Compound, Symmetry, Case, Functional, Remark, Result
WHfCSi, R3m, -1.6% biaxial strain in the (0001) plane, r²SCAN, -, lattice parameter a 3.192 Å; c-axis lattice parameter 19.10 Å; crystal density 11.89 g/cc; mean nearest-neighbour distance 2.281 Å; shortest W–neighbor distance in the first coordination shell 2.145 Å; distance from W to its farthest first-shell neighbor 2.145 Å
MgInCH, P4/mmm, -, PBEsol, without LO-TO splitting, maximum zone-center phonon frequency (no LO-TO splitting) 891 cm⁻¹